DFT results

With HSE06@PBE, we obtain for InGa3Al2N6 (R3) (-3% isotropic strain within the (11-20) plane) a calculated lowest direct band-gap energy E_dir of 3.394 eV.